DFT results

| Formula | Symmetry | System | Functional | Remark | Isotropic hyperfine coupling constant of ¹⁷⁷Hf [MHz] | ¹⁷⁷Hf anisotropic hyperfine parameter b (A∥ = a + 2b) [MHz] |
|---|---|---|---|---|---|---|
| monoclinic HfO2 | P21/c | N on O's site next to Ta on Hf's site, charge +1, spin 1/2, on the O site with 3 Hf at a mean 2.08 Å, about C1 symmetry, nucleus: Hf with 6 O at 2.03 to 2.24 Å and 1 N at 2.22 Å, 2.22 Å from the atom with the most spin | HSE06 | hardly checked against measurements for such a metal; this charge is never the stable one; the isotropic part lacks core polarization | -15.9 | -0.61 |